Computed values

| formula | symmetry | case | method | remark | result |
|---|---|---|---|---|---|
| CoPdSi2 | Pmc21 | - | LAK | - | formation energy -0.25 eV/atom |
| InSrBa2O | P4/mmm | - | DFT-HSE06 | - | bulk modulus 34 GPa |
| Sr2OTe | P4/nmm | at 2 gigapascals | GW (G₀W₀@PBEsol) | - | onset of strong absorption (10 per μm) 4.188 eV; reflectance at 589 nm 14.53 %; refractive index at 589 nm 2.232; extinction coefficient at 589 nm 0.000; refractive index at 193 nm 2.395; extinction coefficient at 193 nm 1.290 |
| C8H28F6N2O4V2 | P-1 | at 0.5 gigapascals | r2SCAN+D3(BJ) | - | largest spin moment on one atom 0.792 μB |
| In3Sc3Sb2Te4 | P-1 | - | DFT-PBEsol | - | formation energy -0.65 eV/atom |
| Cu2InAlS2Se2 | P1 | at 3 GPa | DFT-HSE06 | - | volume 20.8 Å³/atom |
| Ru2Ni4CoGe4 | P3m1 | - | PET-OMat-S (machine-learned potential) | without LO-TO splitting | highest zone-center phonon 281 cm-1 |
| In2ZnGeO6 | R3 | - | MACE-MPA-0+D3(BJ) (machine-learned potential) | - | lowest optical phonon at the zone centre (negative if imaginary) 107.4 cm⁻¹ |